Calculated properties

CCSD(T) with measured sublimation enthalpies run on the reaction MoO2I2(g) + Si2H6(g) → Mo(s) + 2 SiO(g) + 3 H2(g) + 2 I(g) finished: heat of reaction at 298 K (ΔH) = 4.07 eV
ωB97M(2) with measured sublimation enthalpies run on reaction RuCp2(g) + 6 O3(g) → Ru(s) + 8 CO2(g) + 2 CO(g) + 5 H2(g) (remark: the same calculation in ωB97M-V missed its lab check) finished: heat of reaction at 298 K (ΔH) = -47.32 eV